Computed values

At the r2SCAN+rVV10 level, BeP2O5F2 (I213) shows a density ρ of 1.15 g/cm³, a decomposition energy (negative if stable) of 38 meV atom⁻¹ and a crystal binding energy relative to isolated atoms of 5.32 eV/atom. At the r²SCAN level, Rb2LiCoF6 (Fm-3m) shows a density ρ of 4.28 g/cm³, a decomposition energy (negative if stable) of -7 meV atom⁻¹ and a crystal binding energy relative to isolated atoms of 4.09 eV/atom. At the r²SCAN level, ThUO2N2 (R-3m) shows a density ρ of 10.77 g/cm³, a decomposition energy (negative if stable) of 112 meV atom⁻¹ and a crystal binding energy relative to isolated atoms of 7.21 eV/atom. According to r²SCAN, MgMn2Ni4Sn (P4/mmm) has a density ρ of 7.63 g/cm³, a decomposition energy (negative if stable) of 62 meV atom⁻¹, a crystal binding energy relative to isolated atoms of 3.97 eV/atom and a DOS at the Fermi level of 0.59 per eV per atom.